Calculated properties

| crystal | symmetry | case | functional | remark | result |
|---|---|---|---|---|---|
| TlMnAsI6 | P312 | (11-20) surface, 3.7 Å film | PBEsol | - | largest spin moment on one atom 4.325 μB |
| Ba3MnSn2O9 | P-3m1 | - | r2SCAN+rVV10 | - | largest spin moment on one atom 2.647 μB |
| Cl6 Mn1 Rh1 | C2, monoclinic | freestanding sheet, 2-layer | HSE06 | - | largest spin moment on one atom 3.754 μB |
| O6 Ta2 V1 (100) | P4$_2$/mnm, tetragonal | film 4.8 angstroms in thickness | r2SCAN+rVV10 | not the ground state | largest spin moment on one atom 2.188 μB |
| CrAl | Fd-3m | - | PBEsol | - | largest spin moment on one atom 1.297 μB |
| Sc2V2As3PO16 | Cm | - | PBEsol | - | largest spin moment on one atom 1.393 μB; energy of mixing from ScVP2O8 and ScVAs2O8 in the C2/m structure 5.084 meV/atom |
| β-BiFeO$_3$ (100) | Pnma, orthorhombic | film 11.1 angstroms in thickness | r2SCAN+rVV10 | not the ground state; doubtful: the result may have an error that comes from the set-up or the analysis | largest spin moment on one atom 4.056 μB |
| Hf1 S6 Sn1 V1 | Cm, monoclinic | - | r2SCAN+rVV10 | - | largest spin moment on one atom 1.113 μB |